Calculated properties

harmonic transition-state theory on rev-vdW-DF2 predicts that Al(C2H5)3Cl* dissociation to Al(C2H5)3* + Cl* on the (110) face of Al-terminated D0₂₃ (ZrAl3-type) ZrAl3 (remark: this method missed its lab check on barriers; only an estimate, as no saddle converged; further bonds break past the saddle) has a log10 of the forward rate constant in s⁻¹ (200 °C) of 9.9, a log10 of the forward rate constant in s⁻¹ (300 °C) of 10.4, a log10 of the forward rate constant in s⁻¹ (400 °C) of 10.9 and a log10 of the backward rate constant in s⁻¹ (300 °C, per site at unit coverages) of 7.1.
PBEsol ΔSCF on r2SCAN+rVV10 geometries gives a C atom (in C9H21O3Ti; bonded to 3 H and C; one of 6 alike) of the adsorbed product of the step O-H* + Ti(OiPr)4 → O-Ti(OiPr)3* + iPrOH on amorphous HfO2 with a surface OH density of 6.7 nm⁻² (areal coverage of 0.84 per square nanometer) (remark: not checked against measurements; one small patch, and a learned potential made the glass; the product may have lower forms) a core-level C 1s binding-energy shift (relative to C bonded to 3 H and C in gaseous Ti(OiPr)4) of -0.74 eV.
HSE06 gives interstitial H near the interface of SiO2 with Al0.25Ga0.75N of either polarity (4.8 Å into the Al0.25Ga0.75N from interface 2, the N face, (000-1), of Al0.25Ga0.75N against SiO2, bonded to 1 N at charge +1, bonded to 3 Al at charge -1, Fermi level at the VBM of Al0.25Ga0.75N, against H2 molecules) (remark: one site in one model; not checked against measurements) a formation energy (charge +1) of -0.91 eV, a formation energy (charge 0) of 2.87 eV and a formation energy (charge -1) of 4.57 eV.
r2SCAN with a full core hole predicts that an O atom (neighbours In at 2.20 Å (which has 6 O), In at 2.21 Å (6 O), In at 2.23 Å (6 O), In at 2.31 Å (6 O)) in In2O3 in the amorphous phase (defect-free, melt-quenched sample 6, broadened by 1 eV, energy scale aligned to the experimental peak of ZnO) (remark: not checked against measurements; a learned potential made the glass) has a peak cross-section of the O K-edge absorption (1st of 3 peaks) of 1.15 Mb, a peak cross-section of the O K-edge absorption (2nd of 3 peaks) of 0.86 Mb and a peak cross-section of the O K-edge absorption (3rd of 3 peaks) of 0.36 Mb.
r2SCAN-D4/SMD//B3LYP-D4 predicts that aqueous-phase rupture of the Si–H bond of SiF3-H by the HF2⁻ anion, with the NH4⁺ cation (associative reaction path, 1 M etchant as a preformed complex, 3 added explicit waters) (remark: this method missed its lab check; the change with temperature is unreliable; rough, as its top isn't a saddle) has a log10 of the Eyring rate per bond in s⁻¹ (80 °C, 1 mol/L of preassociated etchant) of 7.2.
HISS predicts that Fe on Ga's site next to interstitial H in wurtzite GaN in P63mc (net spin 5 μB at charge +1 and 4 μB at charge 0, in a metastable form at charge +1) (remark: the carrier changes its orbital on the way; one vibration describes it poorly; such barriers missed their lab check, and real ones can be far lower) has a Marcus capture barrier (electron capture at charge +1) of 0.88 eV, a classical capture barrier from the configuration-coordinate curves (hole capture at charge 0) of 0.27 eV and a Marcus capture barrier (hole capture at charge 0) of 0.00 eV.
TASK on r2SCAN+rVV10 geometries predicts that a shorted FeCAP made of (001)-oriented Pca21 ZrO2 and W(110) electrodes (8 cation planes thick, bcc W strained to fit the film, abrupt single-domain model, polarization counted from cubic fluorite, with 1/2 O added for each outermost cation at its top interface, polarized toward the top interface) (remark: not checked against measurements) has a shift of the top interface's electron barrier from the stoichiometric interface's of -0.71 eV.
HSE06 gives the point defect C_i in α-Al2O3 in No. 167 (ground-state configuration in each charge state) (remark: a doubtful state; the supercell may bias an open shell's anisotropy; not checked against measurements) a transition level above the valence band top at a hydrostatic volume change of -1.5% (-1/-2) of 5.517 eV, a transition level above the valence band top at a hydrostatic volume change of +1.5% (-1/-2) of 5.405 eV, a transition level above the valence band top at -2% biaxial strain in the (001) plane (-1/-2) of 5.583 eV, a transition level above the valence band top at +2% biaxial strain in the (001) plane (-1/-2) of 5.165 eV, a transition level above the valence band top at -1% strain under uniaxial stress along [100] in the most favourable orientation (-1/-2) of 5.515 eV and a transition level above the valence band top at +1% strain under uniaxial stress along [100] in the most favourable orientation (-1/-2) of 5.430 eV.